Simulation summary

1. the reaction IrCl(CO)2* → Ir(CO)2* + Cl* on Si-terminated IrSi(011) (axes b < a < c): rev-vdW-DF2 (remark: this method missed its lab check) activation energy from the adsorbed reactant 0.60 eV
2. amorphous SiO₂ with 4.1 OH per 100 Å² of surface, SnCl4 adsorbed, 1.45 nm² cell: r2SCAN+rVV10 (remark: not checked against measurements; one patch of a glass that a learned potential made; the slab has a lower form) adsorption energy for molecular (undissociated) adsorption, negative if favourable -0.70 eV